First-principles data

## wurtzite-type AlN with calcium substituted on 33.3% and vanadium on 16.7% of the cation sites, cell and ions relaxed to zero stress, one Al₂₄Ca₁₆V₈N₄₈ SQS cell, single ferroelectric domain
DFT-r2SCAN results
remark: not checked against measurements
piezoelectric constant e33: 0.63 C/m²
piezoelectric constant e31: -0.67 C/m²
piezoelectric constant e15: -0.31 C/m²
piezoelectric constant e31,f of a clamped film: -0.94 C/m²

## yttrium-doped wurtzite AlN (50% of cation sites), cell and ions relaxed to zero stress, one Al₂₄Y₂₄N₄₈ SQS cell, single ferroelectric domain
DFT-r2SCAN results
remark: not checked against measurements
piezoelectric constant e33: 2.56 C/m²
piezoelectric constant e31: -0.76 C/m²
piezoelectric constant e15: -0.27 C/m²
piezoelectric constant e31,f of a clamped film: -2.43 C/m²

## beryllium-doped wurtzite ZnO (8.33% of cation sites), film orientation (0001), 0% biaxial strain, single quasi-random Zn₄₄Be₄O₄₈ supercell, mono-domain
DFT-r2SCAN results
remark: not checked against measurements
piezoelectric constant e33: 1.22 C/m²
piezoelectric constant e31: -0.62 C/m²
piezoelectric constant e15: -0.48 C/m²
piezoelectric constant e31,f of a clamped film: -1.21 C/m²

## wurtzite-type AlN with strontium substituted on 8.33% and titanium on 8.33% of the cation sites, cell and ions relaxed to zero stress, one Al₄₀Sr₄Ti₄N₄₈ SQS cell, single ferroelectric domain
DFT-PBEsol results
remark: not checked against measurements
piezoelectric constant e33: 1.60 C/m²
piezoelectric constant e31: -0.52 C/m²
piezoelectric constant e15: -0.38 C/m²
piezoelectric constant e31,f of a clamped film: -1.17 C/m²